crystal	symmetry	method	theoretical onset above band gap [eV]	onset of direct absorption at 10 per μm [eV]	direct absorption at 589 nm [per μm]	efficiency of an ideal solar cell 0.5 μm thick by direct absorption [%]
orthorhombic KHg2InSe4	I222	r2SCAN+rVV10 shifted to the HSE06 gap	0.30	3.17	0.00	12.4
Bi2GeSe4	R-3m	r2SCAN shifted to the HSE06 gap+SOC	0.16	1.14	63	7.9